Computed values

one molecule of N2 on a pristine free-standing double layer of hexagonal SiO2 by transition-state theory on r2SCAN+rVV10 (remark: not checked against measurements; rough, by a factor of ten or more; no tunnelling) -> log10 of the rate of crossing the barrier through the sheet in s⁻¹ (per opening, from the gas at 1 bar, 25 °C) -7.5, log10 of the prefactor for crossing the barrier through the sheet in s⁻¹ (per opening, from the gas at 1 bar, 25 °C) 4.0, log10 of the rate of crossing the barrier through the sheet in s⁻¹ (per opening, from the gas at 1 bar, 400 °C) -0.5, log10 of the prefactor for crossing the barrier through the sheet in s⁻¹ (per opening, from the gas at 1 bar, 400 °C) 4.6